Compound & Functional & Refractive index & Birefringence \\
\hline
double perovskite Ba2ScSbO6 & r²SCAN, of the electrons alone, at long wavelengths & 2.050 & 0.000 \\